Simulation summary

Crystal & Space group & System & Theory & Remark & Result \\
\hline
monoclinic Hg$_2$SO$_4$ & P2/c, monoclinic & point defect v$_{S}^{0}$, 28 atoms per supercell & B3LYP & - & computed HOMO-LUMO gap 2.405 eV \\
monoclinic Pd$_2$NiF$_8$(100) surface & C2/m, monoclinic & thickness t = 4.5 Å & SOGGA & not the ground state; doubtful: it includes the strain energy of another functional's geometry & specific surface energy 0.74 J m-2 \\
triclinic AuCuSn$_2$ & P1, triclinic & point defect Ge$_{Sn}$ (site 3 of 6), 1 of 12 replaced & HISS & - & density of states within about 0.4 eV of the Fermi energy 0.308 states/eV per atom \\
WMoS$_2$Te$_2$ & - & point defect Cl$_{S}$ (next to 1 Mo and 2 W) in a sheet, 1 of 12 replaced & r2SCAN & doubtful & workfunction 3.29 eV \\
monoclinic BaLaAgS$_3$(010) surface & P2$_1$/m, monoclinic & thickness t = 6.4 Å & HSE06 & - & avg. NN distance r$_{NN}$ 2.690 Å; extent of the slab's atomic coordinates along the surface normal 5.082 Å; minimum nearest-neighbour distance 2.485 Å \\
tetragonal ZnAs$_2$(001) surface & P4$_3$2$_1$2, tetragonal & thickness t = 9.7 Å & HSE06 & - & EA 3.32 eV \\
cubic Li$_2$O(311) surface & Fm$\bar{3}$m, cubic & thickness t = 13.8 Å & HISS & doubtful: it includes the strain energy of another functional's geometry & specific surface energy 1.64 J m-2 \\
rhombohedral In$_2$ZrI$_6$ & R$\bar{3}$, rhombohedral & sheet, 2-layer-thick film & r2SCAN+rVV10 & - & computed energy gap 1.54 eV \\
orthorhombic Cu$_3$NiAl$_6$ & Amm2, orthorhombic & - & r2SCAN & - & density of states within about 0.4 eV of the Fermi energy 0.359 states/eV per atom \\
tetragonal WV$_2$O$_6$(001) surface & P4$_2$/mnm, tetragonal & thickness t = 8.6 Å & HSE06 & doubtful: it includes the strain energy of another functional's geometry & specific surface energy 1.18 J m-2 \\
monoclinic Ca$_3$Ta$_3$WN$_7$Cl & Cm, monoclinic & middle pair & HSE06 & - & density of states within about 0.4 eV of the Fermi energy 0.099 states/eV per atom \\
hexagonal Ba$_2$LaAg$_6$(10$\bar{1}$0) surface & P6/mmm, hexagonal & thickness t = 7.2 Å & AM05 & - & workfunction 2.19 eV \\
rhombohedral Mg$_4$Ag$_3$Sn & R$\bar{3}$m, rhombohedral & point defect Mg$_{Sn}^{0}$, supercell size: 32 atoms, reference: pure elements & PBEsol & - & formation energy E$_f$ 0.35 eV \\
orthorhombic Ba$_2$LiAg$_3$In$_2$Ge$_2$ & Pmm2, orthorhombic & - & PBEsol & - & R(589 nm) 54.40 %; optical constant n at 589 nm 1.763; Im(ñ) at 589 nm 2.798; optical constant n at 193 nm 0.946; Im(ñ) at 193 nm 1.715 \\
trigonal HfTaZr & P3m1, trigonal & - & PET-OMat-S (machine-learned potential) & - & mean atomic volume 21.0 A^3/atom \\
orthorhombic Ta$_5$Nb$_6$Pd(001) surface & Immm, orthorhombic & thickness t = 6.9 Å & r2SCAN & - & density of states within about 0.2 eV of the Fermi energy 1.397 states/eV per atom \\